{"compound": "glassy InGaZnO4", "system": "O atom (bonded to 3 In and 1 Zn; 3.10 Å from the defect) at interstitial H (charge -1; as a hydroxyl; nearest metals Ga at 2.7 Å, In at 2.8 Å, In at 2.8 Å, Zn at 2.9 Å and In at 2.9 Å)", "method": "LAK on r2SCAN geometries", "remark": "such values missed their lab check; a learned potential made the glass; it may ionize in a larger cell; metals trap two of the electrons, and in HSE06 such forms are almost never as stable as charge +1", "nuclear quadrupole coupling constant C_Q of ¹⁷O [MHz]": -2.40}